CuAl2 (I4/mcm), free-standing 1.12 nm thick (101) film, 18 atomic layers, both faces Al-terminated and cut 0.34 Å above the next Cu layer, with 4.3 O atoms/nm² adsorbed in an ordered layer on the top face, 300 K, current along [010] | RPBE on rescaled r2SCAN geometries (remark: not checked against measurements) | G$_{ball}$/W: 7.59 G₀/nm | area-normalized ballistic conductance: 0.513 ×10¹⁵ S/m² | ballistic conductance per unit area relative to bulk: 0.544 | conductivity relative to bulk at the same constant relaxation time: 0.292
orthorhombic (Pca2_1) Hf$_{0.5}$Zr$_{0.5}$O$_2$(001) ferroelectric capacitor with O-terminated IrO$_2$(100) electrodes at zero bias, 8 cation planes thick, ordered alloy, rutile IrO2 strained to fit the film, abrupt single-domain model, polarization counted from cubic fluorite, with 1 O added for each outermost cation at its top interface, polarized away from the top interface, at the interface that the polarization points away from | r2SCAN+rVV10 (remark: not checked against measurements; the film became distorted at an interface; the film reconstructed here) | number of contacts per unit area between film Zr and electrode Ir atoms: 5.0 per nm² | length of the shortest contact between zirconium in the film and iridium in the electrode: 3.29 Å | mean contact distance d(Zr_film–Ir_electrode): 3.36 Å | number of contacts per unit area between film Hf and electrode Ir atoms: 3.8 per nm² | length of the shortest contact between hafnium in the film and iridium in the electrode: 3.39 Å | mean contact distance d(Hf_film–Ir_electrode): 3.58 Å
a-Ga-Zn-O (cation ratio Ga:Zn = 1:1), O atom (bonded to 2 Ga and 1 Zn; 3.62 Å from the defect) at interstitial H (charge -1; as H on metal; nearest metals Zn at 1.6 Å, Zn at 1.8 Å, Ga at 3.1 Å, Ga at 3.2 Å and Zn at 3.3 Å) | DFT-r2SCAN (remark: such values missed their lab check; a learned potential made the glass; usually not the lowest form at this charge) | ¹⁷O quadrupolar coupling constant C_Q: 5.14 MHz | electric field gradient asymmetry parameter: 0.33
amorphous In-Ga-Zn oxide (In:Ga:Zn = 3:1:1), O atom (of a hydroxyl; neighbours In at 2.17 Å (which has 5 O), In at 2.37 Å (6 O), In at 2.55 Å (6 O); H at 0.993 Å; 0.99 Å from the defect) at interstitial H (charge +1; as a hydroxyl; nearest metals In at 2.4 Å, Zn at 2.6 Å, In at 2.6 Å, In at 2.9 Å and Ga at 3.0 Å) | r2SCAN with half a core hole (remark: such values missed their lab check; a learned potential made the glass) | change in oxygen K-edge X-ray absorption onset energy from that of the same atom without the defect: 1.89 eV | shift of the intensity-weighted mean energy of the O K-edge absorption vs. the same atom with the defect absent: 1.85 eV
hydrogen diffusion from below toward the Ru(0001) surface, 9 H adatoms per cell (15.7 per nm²), the least tightly bound one going from its lowest-energy absorbed state 2.15–4.3 Å deep to the lowest-energy one up to 2.15 Å deep, the rest staying on the surface | BEEF-vdW on rescaled rev-vdW-DF2 geometries (remark: not checked against measurements; not the effective barrier, as the route passes a lower minimum that would trap the atom) | energy of the saddle point relative to the starting site, without zero-point energy: 0.65 eV
forward step Al(N(CH$_3$)$_3$)* → Al* + N(CH$_3$)$_3$* on the mixed Al/Ru-terminated RuAl(110) surface | harmonic transition-state theory on r2SCAN+rVV10//rev-vdW-DF2 (remark: the same calculation in rev-vdW-DF2 missed its lab check on barriers; the slab's lower magnetic state isn't used) | log10 of the rate constant of the forward reaction in s⁻¹ at 200 °C: 4.3 | log10 of the rate constant of the forward reaction in s⁻¹ at 300 °C: 5.9 | log10 of the rate constant of the forward reaction in s⁻¹ at 400 °C: 6.9 | log10 k$_b$ (s⁻¹ per site, unit coverages) at 300 °C: 8.3
the gas-phase protolysis Ni(dmap)2 + N2H4 → Ni(NH2NH)(dmap) + Hdmap, Hdmap: 1-dimethylamino-2-propanol, dmap: 1-dimethylamino-2-propoxide | ωB97M-V//ωB97X-D3(BJ) (remark: this method missed its lab check on activation energies; the saddle lies below the separated products; spin-contaminated; part of the path wasn't followed, so the barrier may be higher) | enthalpy of the singlet transition state relative to the separated reactants at 298 K: 60.7 kJ/mol
TiSi$_2$O$_6$ in the amorphous state, one Ar atom, most favorable site in one cell, center to nearest glass atom 2.72 Å before insertion, shortest contact after insertion 2.95 Å for Ar–O, no thermal motion | r2SCAN+rVV10 (remark: a learned potential made the glass; bonds of the glass change; counted from a lower form of the glass) | Ar Bader charge: 0.00 e | largest shift in position of a host atom: 0.76 Å | energy cost of deforming the glass: 0.06 eV
Ga$_7$AlAs$_8$ (F$\bar{4}$3m, No. 216), point defect $\mathrm{Mg_{Ga}}$, ordered alloy, 24g, As×4 at 2.46 Å on average | DD-RSH-CAM + a hydrogenic model with r2SCAN's band mass (remark: spin-orbit coupling matters here, and is left out; this method missed its lab check) | trap level E$_t$ − E$_v$ (0/−): 0.04 eV | trap depth E$_c$ − E$_t$ (0/−): 1.67 eV
hydroxylated α-Al$_2$O$_3$(0001), with 15.3 bridging OH per nm², reaction O-H* + (O)2SiCl2* → (O)3SiCl* + HCl (later ligand exchange; following O-H* + SiCl4 → O-SiCl3* + HCl and then O-H* + O-SiCl3* → (O)2SiCl2* + HCl; the grafted Si is bonded to two O of the surface), cell area 1.37 nm² | rev-vdW-DF2//r2SCAN+rVV10 (remark: not checked against measurements) | ΔE$_{rxn}$ (to separated products): 0.58 eV | reaction energy excluding product desorption: 0.15 eV | energy cost of releasing the product molecule from the surface into the gas phase: 0.44 eV
the reaction cyclo[C(CH2CH3)CH(O)CHCHCH]* → cyclo[C(CHCH3)CH(O)CHCHCH]* + H* on Rh(100) | r2SCAN+rVV10//rev-vdW-DF2 (remark: not checked against measurements) | ΔE of reaction with adsorbates at infinite separation: -0.18 eV
amorphous In-Ga-Zn-O (In:Ga:Zn = 1:1:4), Zn atom (bonded to 5 O; to 4 O without the defect; 2.53 Å from the defect) at interstitial H (charge -1; as H on metal; nearest metals Zn at 1.9 Å, In at 1.9 Å, Zn at 2.2 Å, Zn at 2.5 Å and Zn at 3.2 Å) | HSE06 on r2SCAN geometries (remark: such values missed their lab check; a learned potential made the glass; usually not the lowest form at this charge; includes a lasting rearrangement of the glass) | C_Q(⁶⁷Zn): -30.4 MHz